Computed values

CsMgTlTe2 [C2/m], (010) surface, 4.7 Å film / hybrid DFT (HSE06) / E_vac − E_CBM: 1.48 eV
Zr₈In₂C₃N₃ [No. 164], Pb on the Zr site (Pb_Zr) (next to 6 C), 1 out of 24 / r2SCAN+SOC / DOS near EF (about ±0.4 eV): 0.306 states/eV per atom
YCuOSe [No. 129] / DFT-PBEsol / atomic volume: 15.8 Å^3/atom
Pu₂Pd₂In [No. 127] / PBEsol+SOC (remark: not the ground state) / DOS near EF (about ±0.2 eV): 2.601 states/eV per atom / largest on-site spin moment: 4.688 μB / maximum magnitude of the site-projected orbital moment: 2.794 μB